{"compound": "rhombohedral PdCu4Al2", "space_group": "R-3m, No. 166", "method": "DFT-r2SCAN", "width of the photon-energy interval showing hyperbolic behaviour [eV]": 0.00, "chroma": 40, "L*": 84, "red–green coordinate a*": 11, "b*": 39, "minimum plasma energy over polarizations [eV]": 7.83}
{"compound": "Y2MgRu2", "space_group": "I4/mmm", "method": "DFT-r2SCAN", "width of the photon-energy interval showing hyperbolic behaviour [eV]": 0.00, "chroma": 5, "L*": 78, "red–green coordinate a*": -2, "b*": 5, "minimum plasma energy over polarizations [eV]": 4.27}
{"compound": "hexagonal Nb3B5", "space_group": "P-62m, No. 189", "method": "DFT-r2SCAN", "width of the photon-energy interval showing hyperbolic behaviour [eV]": 0.00, "chroma": 2, "L*": 77, "red–green coordinate a*": 2, "b*": 0.00, "minimum plasma energy over polarizations [eV]": 3.13}
{"compound": "cubic LiNiIn2", "space_group": "Fm-3m, No. 225", "method": "DFT-r2SCAN", "width of the photon-energy interval showing hyperbolic behaviour [eV]": 0.00, "chroma": 9, "L*": 82, "red–green coordinate a*": -8, "b*": 4, "minimum plasma energy over polarizations [eV]": 6.77}
{"compound": "WC-type ZrTe", "method": "r²SCAN+rVV10", "width of the photon-energy interval showing hyperbolic behaviour [eV]": 0.00, "chroma": 2, "L*": 71, "red–green coordinate a*": -1, "b*": 2, "solar absorptance αs (flat surface) [%]": 53}
{"compound": "SrGa2Al2", "space_group": "I4/mmm", "method": "r²SCAN+rVV10", "width of the photon-energy interval showing hyperbolic behaviour [eV]": 0.09, "chroma": 5, "L*": 81, "red–green coordinate a*": -5, "b*": -1, "minimum plasma energy over polarizations [eV]": 2.87}
{"compound": "trigonal Y3C2", "space_group": "P-3m1, No. 164", "method": "r²SCAN+rVV10", "width of the photon-energy interval showing hyperbolic behaviour [eV]": 0.05, "chroma": 4, "L*": 69, "red–green coordinate a*": 0.00, "b*": 4, "minimum plasma energy over polarizations [eV]": 0.86}
{"compound": "hexagonal LuHg2", "space_group": "P6/mmm, No. 191", "method": "r²SCAN+rVV10", "width of the photon-energy interval showing hyperbolic behaviour [eV]": 0.00, "chroma": 7, "L*": 79, "red–green coordinate a*": 2, "b*": 7, "minimum plasma energy over polarizations [eV]": 5.50}
{"compound": "rhombohedral Li2Mg2Pt", "space_group": "R-3m, No. 166", "method": "r²SCAN+rVV10", "width of the photon-energy interval showing hyperbolic behaviour [eV]": 0.00, "chroma": 14, "L*": 89, "red–green coordinate a*": -3, "b*": 13, "minimum plasma energy over polarizations [eV]": 4.03}
{"compound": "tetragonal Lu2CdIn4Sn", "space_group": "I4/mmm, No. 139", "method": "r²SCAN+rVV10", "width of the photon-energy interval showing hyperbolic behaviour [eV]": 0.00, "chroma": 3, "L*": 88, "red–green coordinate a*": -1, "b*": 3, "minimum plasma energy over polarizations [eV]": 5.36}
{"compound": "YB6", "space_group": "Pm-3m", "method": "DFT-r2SCAN", "width of the photon-energy interval showing hyperbolic behaviour [eV]": 0.00, "minimum plasma energy over polarizations [eV]": 5.88, "localised surface plasmon Q factor (−ε1/ε2) for 532 nm light": 0.00}
{"compound": "tetragonal Ca3PbSn2", "space_group": "P4/mmm, No. 123", "method": "DFT-r2SCAN", "width of the photon-energy interval showing hyperbolic behaviour [eV]": 0.21, "chroma": 20, "L*": 80, "red–green coordinate a*": 5, "b*": 19, "minimum plasma energy over polarizations [eV]": 2.47}
{"compound": "ScTi3Fe8Si4", "space_group": "Pm-3m", "method": "DFT-r2SCAN", "width of the photon-energy interval showing hyperbolic behaviour [eV]": 0.00, "chroma": 2, "L*": 78, "red–green coordinate a*": 2, "b*": -1, "minimum plasma energy over polarizations [eV]": 1.98}